Computed values

orthorhombic TiSc2O5 (space group Cmcm, No. 63); Boltzmann equation in the hybrid HSE06; κ_C/(κ_P + κ_C) at 300 K (phonon BTE, HSE06): 8.00 %; max-to-min anisotropy ratio of the phonon thermal conductivity at 300 K from HSE06 BTE calculations: 1.14; smallest eigenvalue of the HSE06 κ_l tensor at 300 K: 8.30 W/m·K; mean ratio of phonon linewidth to phonon frequency at 300 K from the Boltzmann equation with HSE06 force constants: 2.50 %; direction-averaged lattice thermal conductivity κ_lat at 300 K from the HSE06 phonon BTE: 9.03 W/m·K
CaBe2Se3 (space group Cc), (010) surface; r²SCAN; surface formation energy: 0.40 J/m2
LiCuO (space group I4/mmm); r²SCAN (remark: without LO-TO splitting); highest optical phonon frequency at Γ: 625 cm-1
monoclinic PSe2 (space group P21, No. 4), (010) facet; r2SCAN+rVV10; surface formation energy: 0.19 J/m2